First-principles data

Compound; System; Functional; Remark; Total energy relative to the wurtzite structure [meV per formula unit]
rock salt-type AlN:Mg,Hf (12.5% Mg, 12.5% Hf, relative to all cations); relaxed lattice parameters and positions (zero stress), one Al₃₆Mg₆Hf₆N₄₈ SQS, no configurational averaging; r2SCAN+rVV10; this method missed its lab check; 153.7